Computed values

| crystal | symmetry | functional | result |
|---|---|---|---|
| Ca₂Ag₃Zn | Cm, No. 8 | r2SCAN meta-GGA | electrons per atom (filled shells, Ag 4d) 9.9; band centre from the Fermi level (filled shells, Ag 4d) -5.09 eV; electrons per atom (filled shells, Zn 3d) 10; band centre from the Fermi level (filled shells, Zn 3d) -7.51 eV |
| MgNi₄Zn₅ | P4/mmm, No. 123 | r2SCAN meta-GGA | electrons per atom (filled shells, Ni 3d) 9.1; band centre from the Fermi level (filled shells, Ni 3d) -1.78 eV; electrons per atom (filled shells, Zn 3d) 10; band centre from the Fermi level (filled shells, Zn 3d) -7.51 eV |
| Na₃SmBr₆ | R-3, No. 148 | r2SCAN+rVV10 | electrons per atom (filled shells, Sm 5d) 1.7; electrons per atom (filled shells, Br 4p) 5.6; band centre from the valence band top (filled shells, Br 4p) -0.92 eV |
| Rb₂GeSi₃O₉ | P6₃/m, No. 176 | r2SCAN meta-GGA | electrons per atom (filled shells, Rb 4p) 6.0; band centre from the valence band top (filled shells, Rb 4p) -8.70 eV; electrons per atom (filled shells, Ge 4s) 0.6; band centre from the valence band top (filled shells, Ge 4s) -8.49 eV; electrons per atom (filled shells, Ge 4p) 1.0; band centre from the valence band top (filled shells, Ge 4p) -5.30 eV |
| Cu₅Ag₂ | C2/m, No. 12 | r2SCAN meta-GGA | electrons per atom (filled shells, Cu 3d) 9.8; band centre from the Fermi level (filled shells, Cu 3d) -2.81 eV; electrons per atom (filled shells, Ag 4d) 9.8; band centre from the Fermi level (filled shells, Ag 4d) -5.12 eV |
| ScZnInGa | Pmmm, No. 47 | r2SCAN meta-GGA | electrons per atom (filled shells, Sc 3d) 2.2; band centre from the Fermi level (filled shells, Sc 3d) -1.78 eV; electrons per atom (filled shells, Zn 3d) 10; band centre from the Fermi level (filled shells, Zn 3d) -7.54 eV; electrons per atom (filled shells, In 5s) 1.2; band centre from the Fermi level (filled shells, In 5s) -5.99 eV |
| C₃₃H₃₄BLiN₂O₆ | P1, No. 1 | r2SCAN+rVV10 | electrons per atom (filled shells, B 2p) 1.3; band centre from the valence band top (filled shells, B 2p) -5.11 eV; electrons per atom (filled shells, C 2p) 2.8; band centre from the valence band top (filled shells, C 2p) -4.50 eV; electrons per atom (filled shells, O 2p) 4.7; band centre from the valence band top (filled shells, O 2p) -3.29 eV |
| ScNi₂IrB | P4/mmm, No. 123 | r2SCAN meta-GGA | electrons per atom (filled shells, Sc 3d) 1.8; band centre from the Fermi level (filled shells, Sc 3d) -3.16 eV; electrons per atom (filled shells, Ni 3d) 8.8; band centre from the Fermi level (filled shells, Ni 3d) -2.41 eV; electrons per atom (filled shells, Ir 5d) 8.0; band centre from the Fermi level (filled shells, Ir 5d) -3.82 eV |
| Ba₂YScO₅ | Cmc2₁, No. 36 | r2SCAN meta-GGA | electrons per atom (filled shells, Ba 5p) 5.9; band centre from the valence band top (filled shells, Ba 5p) -10.51 eV; electrons per atom (filled shells, Y 4d) 1.3; band centre from the valence band top (filled shells, Y 4d) -1.74 eV; electrons per atom (filled shells, Sc 3d) 1.3; band centre from the valence band top (filled shells, Sc 3d) -1.90 eV |
| C₁₂H₈CdI₂N₂ | C2/c, No. 15 | r2SCAN+rVV10 | electrons per atom (filled shells, N 2p) 3.6; band centre from the valence band top (filled shells, N 2p) -4.67 eV; electrons per atom (filled shells, H 1s) 0.7; band centre from the valence band top (filled shells, H 1s) -6.14 eV; electrons per atom (filled shells, Cd 4d) 10; band centre from the valence band top (filled shells, Cd 4d) -7.17 eV |
| CoNi₂Pt | Cm, No. 8 | r2SCAN meta-GGA | electrons per atom (filled shells, Co 3d) 7.7; band centre from the Fermi level (filled shells, Co 3d) -2.68 eV; electrons per atom (filled shells, Ni 3d) 8.8; band centre from the Fermi level (filled shells, Ni 3d) -2.21 eV; electrons per atom (filled shells, Pt 5d) 9.0; band centre from the Fermi level (filled shells, Pt 5d) -4.15 eV |
| Na₂FeTeO₆ | R3, No. 146 | r2SCAN+U | electrons per atom (filled shells, O 2p) 5.0; band centre from the valence band top (filled shells, O 2p) -2.76 eV |
| Sc11Ag4Zn9 | Cmmm | r2SCAN meta-GGA | electrons per atom (filled shells, Sc 3d) 2.1; band centre from the Fermi level (filled shells, Sc 3d) -1.62 eV; electrons per atom (filled shells, Ag 4d) 9.7; band centre from the Fermi level (filled shells, Ag 4d) -5.53 eV; electrons per atom (filled shells, Zn 3d) 9.9; band centre from the Fermi level (filled shells, Zn 3d) -7.24 eV |
| BaSr₂TeO₆ | R-3, No. 148 | r2SCAN meta-GGA | electrons per atom (filled shells, Ba 5p) 5.9; band centre from the valence band top (filled shells, Ba 5p) -10.52 eV; electrons per atom (filled shells, Te 5s) 0.7; band centre from the valence band top (filled shells, Te 5s) -8.53 eV; electrons per atom (filled shells, Te 5p) 1.2; band centre from the valence band top (filled shells, Te 5p) -4.52 eV |
| MgZn₂SeO₆ | C2/c, No. 15 | r2SCAN meta-GGA | electrons per atom (filled shells, Zn 3d) 9.9; band centre from the valence band top (filled shells, Zn 3d) -4.27 eV; electrons per atom (filled shells, Se 4p) 1.4; band centre from the valence band top (filled shells, Se 4p) -6.49 eV; electrons per atom (filled shells, O 2p) 5.2; band centre from the valence band top (filled shells, O 2p) -2.60 eV |
| Ba₃Y₂MoO₉ | C2/c, No. 15 | r2SCAN meta-GGA | electrons per atom (filled shells, O 2p) 5.0; band centre from the valence band top (filled shells, O 2p) -1.61 eV |
| C4H8CdCl2N8 | P21/c | r2SCAN+rVV10 | electrons per atom (filled shells, Cd 4d) 10; band centre from the valence band top (filled shells, Cd 4d) -6.59 eV; electrons per atom (filled shells, C 2p) 2.0; band centre from the valence band top (filled shells, C 2p) -5.46 eV; electrons per atom (filled shells, N 2p) 4.0; band centre from the valence band top (filled shells, N 2p) -4.34 eV |
| La₆Zn₂N | P2₁/c, No. 14 | r2SCAN meta-GGA | electrons per atom (filled shells, N 2p) 3.9; band centre from the Fermi level (filled shells, N 2p) -3.40 eV |
| AuI | Cmme | r2SCAN+rVV10 | electrons per atom (filled shells, Au 5d) 9.7; band centre from the valence band top (filled shells, Au 5d) -3.76 eV; electrons per atom (filled shells, I 5p) 5.2; band centre from the valence band top (filled shells, I 5p) -3.11 eV |
| Ba₄InSbO₈ | Cmmm, No. 65 | r2SCAN meta-GGA | electrons per atom (filled shells, Sb 5s) 0.7; band centre from the valence band top (filled shells, Sb 5s) -7.50 eV; electrons per atom (filled shells, Sb 5p) 1.1; band centre from the valence band top (filled shells, Sb 5p) -4.16 eV; electrons per atom (filled shells, O 2p) 5.2; band centre from the valence band top (filled shells, O 2p) -1.43 eV |
| La₂Pd₄InSn | P-3m1, No. 164 | r2SCAN meta-GGA | electrons per atom (filled shells, Sn 5p) 2.8; band centre from the Fermi level (filled shells, Sn 5p) -2.72 eV |
| LaEuBr₄ | C2/c, No. 15 | r2SCAN+rVV10 | electrons per atom (filled shells, La 5d) 1.8; band centre from the Fermi level (filled shells, La 5d) -4.01 eV; electrons per atom (filled shells, La 4f) 0.2; band centre from the Fermi level (filled shells, La 4f) -3.08 eV; electrons per atom (filled shells, Eu 5d) 0.9; band centre from the Fermi level (filled shells, Eu 5d) -6.27 eV |
| BaLaNiTe₃ | Cmcm, No. 63 | r2SCAN+rVV10 | electrons per atom (filled shells, Ba 5p) 6.0; band centre from the valence band top (filled shells, Ba 5p) -13.86 eV; electrons per atom (filled shells, La 5d) 2.0; electrons per atom (filled shells, La 4f) 0.2; band centre from the valence band top (filled shells, La 4f) -1.59 eV; electrons per atom (filled shells, Ni 3d) 8.8 |
| Cu₃Ag | R-3m, No. 166 | r2SCAN meta-GGA | electrons per atom (filled shells, Cu 3d) 9.8; band centre from the Fermi level (filled shells, Cu 3d) -2.78 eV; electrons per atom (filled shells, Ag 4d) 9.8; band centre from the Fermi level (filled shells, Ag 4d) -5.33 eV |
| C₁₅H₁₇NO₅S₂ | P2₁, No. 4 | r2SCAN+rVV10 | electrons per atom (filled shells, N 2p) 3.7; band centre from the valence band top (filled shells, N 2p) -5.61 eV; electrons per atom (filled shells, S 3p) 3.3; band centre from the valence band top (filled shells, S 3p) -3.20 eV |
| C₈H₁₃ClN₂O₄Pd | P2₁/m, No. 11 | r2SCAN+rVV10 | electrons per atom (filled shells, C 2p) 2.9; band centre from the valence band top (filled shells, C 2p) -4.63 eV; electrons per atom (filled shells, O 2p) 4.7; band centre from the valence band top (filled shells, O 2p) -3.15 eV; electrons per atom (filled shells, Cl 3p) 1.4; band centre from the valence band top (filled shells, Cl 3p) -7.71 eV |
| Ba4Zn3In | Pmm2 | r2SCAN meta-GGA | electrons per atom (filled shells, In 5p) 3.5; band centre from the Fermi level (filled shells, In 5p) -1.33 eV |
| ZrMnSi₂ | Pbam, No. 55 | r2SCAN meta-GGA | electrons per atom (filled shells, Zr 4d) 3.3; band centre from the Fermi level (filled shells, Zr 4d) -2.64 eV; electrons per atom (filled shells, Mn 3d) 5.9; band centre from the Fermi level (filled shells, Mn 3d) -2.39 eV; electrons per atom (filled shells, Si 3p) 2.9; band centre from the Fermi level (filled shells, Si 3p) -3.75 eV |
| SrZn₂GaAl | Imm2, No. 44 | r2SCAN meta-GGA | electrons per atom (filled shells, Zn 3d) 10; band centre from the Fermi level (filled shells, Zn 3d) -7.44 eV; electrons per atom (filled shells, Ga 4s) 1.4; band centre from the Fermi level (filled shells, Ga 4s) -6.37 eV; electrons per atom (filled shells, Ga 4p) 3.1; band centre from the Fermi level (filled shells, Ga 4p) -2.39 eV |
| K₆OBr₂Cl₂ | C2/m, No. 12 | r2SCAN+rVV10 | electrons per atom (filled shells, K 3p) 6.0; band centre from the valence band top (filled shells, K 3p) -13.63 eV; electrons per atom (filled shells, O 2p) 5.4; band centre from the valence band top (filled shells, O 2p) -0.06 eV; electrons per atom (filled shells, Br 4p) 5.7; band centre from the valence band top (filled shells, Br 4p) -2.92 eV |
| Y₆GaSe₄ | Cmcm, No. 63 | r2SCAN+rVV10 | electrons per atom (filled shells, Se 4p) 4.6; band centre from the Fermi level (filled shells, Se 4p) -4.99 eV |
| Zr₅SnGe₂ | I4/mcm, No. 140 | r2SCAN meta-GGA | electrons per atom (filled shells, Ge 4s) 1.3; band centre from the Fermi level (filled shells, Ge 4s) -8.88 eV; electrons per atom (filled shells, Ge 4p) 3.0; band centre from the Fermi level (filled shells, Ge 4p) -2.83 eV |